Simulation summary

- N dangling bond (backed by two Ga and one Al) with S in place of the N near the interface of Al2O3 on Al0.25Ga0.75N(0001), Al2O3/Al0.25Ga0.75N interface 2, nitrogen-polar (000-1) orientation of the Al0.25Ga0.75N, 1.3 Å into the Al0.25Ga0.75N: HISS (remark: one site in one model; shallow levels aren't counted) stable charge across the gap of Al0.25Ga0.75N 0.00 e